Q: What does HSE06 hybrid DFT give for Co₃CuAl₂ intermetallic (space group P4mm)?
A: The theoretical band gap is 0.00 eV.

Task: estimate the DFT (PBEsol) result for a film, in (101) orientation, of FePt₄Pd intermetallic (~11 Å thick).
Answer: theoretical band gap 0.00 eV

Q: What does HISS give for the (110) surface of Ga2PBi (space group I-42d) (8.3 Å film)?
A: The theoretical band gap is 1.51 eV.

Task: estimate the HSEsol result for the (0 1 0) surface plane of KHO (space group P2₁/c) (5.9 Å thick).
Answer: theoretical band gap 4.26 eV

Q: What does DFT (PBEsol) give for the (100) surface of SmMnSi (space group P4/nmm) (5.9 Å film)?
A: The theoretical band gap is 0.00 eV.

Task: estimate the HISS+SOC result for the (0 1 0) surface plane of Pb₄SnS₄Se (space group Imm2) (11.8 Å thick).
Answer: theoretical band gap 1.49 eV

Task: estimate the r²SCAN-L result for Gd3GaO (space group Pm-3m).
Answer: theoretical band gap 0.00 eV

Task: estimate the r²SCAN+SOC result for TiRu2Ge (space group Fm-3m) (remark: doubtful: the gap is so narrow that the bands may be crossed or inverted).
Answer: theoretical band gap 0.06 eV